Calculated properties

According to optPBE-vdW, ScMoFe [Imma] (remark: doubtful: it includes the strain energy of another functional's geometry) has a ΔE_f of -0.11 eV atom⁻¹.

At the DFT (LDA) level, ZrMoSi2C4 [P3m1] (remark: doubtful: it includes the strain energy of another functional's geometry) shows a ΔE_f of 0.22 eV atom⁻¹.

According to SevenNet-0 (machine-learned potential), PdNi3GeSi3 [R3] has a ΔE_f of -0.39 eV atom⁻¹.

According to DFT (r2SCAN), HfZrMn3Ge4 [Fmm2] (remark: doubtful: it includes the strain energy of another functional's geometry) has a ΔE_f of -0.37 eV atom⁻¹.

At the OFR2 level, AuCu7 [Fm-3m] shows a ΔE_f of 0.00 eV atom⁻¹.

At the mBEEF level, TiCo4Pt [F-43m] (remark: doubtful) shows a ΔE_f of -0.35 eV atom⁻¹.

According to DFT (r2SCAN), RbCoGaF6 [P-31c] has a ΔE_f of -2.70 eV atom⁻¹.

According to vdW-DF, Ti3Ru [Immm] (remark: doubtful: it includes the strain energy of another functional's geometry) has a ΔE_f of -0.40 eV atom⁻¹.